Calculated properties

a free-standing (110) film of 6 cation layers cut from tetragonal (P42/nmc) ZrO2, indexed on a 3.6 × 3.6 × 5.2 Å cell, with 2 HCl taken up on each face per 26 Å² cell by r²SCAN on r²SCAN+rVV10 geometries (remark: not checked against measurements; it may have no barrier to the lower form; sensitive to the arrangement of H; only metastable) → magnitude of the difference between its faces' vacuum levels 0.01 eV
T-phase (P42/nmc) Hf₀.₅Zr₀.₅O₂ (110) film with 6 layers of metal ions and vacuum on both sides, indexed on a 3.6 × 3.6 × 5.2 Å cell, Hf and Zr in alternate planes, with 2 × (O replaced by NH) on each face per 26 Å² cell by r²SCAN on r²SCAN+rVV10 geometries (remark: not checked against measurements; it may have no barrier to the lower form; sensitive to the arrangement of H; only metastable) → magnitude of the difference between its faces' vacuum levels 0.01 eV
free-standing HfO₂ slab (parent phase: monoclinic P21/c, orientation: (010), cation layers: 6), with 1 HCl taken up on each face per 26 Å² cell by PBEsol on r²SCAN+rVV10 geometries (remark: not checked against measurements; sensitive to the arrangement of H) → magnitude of the difference between its faces' vacuum levels 0.00 eV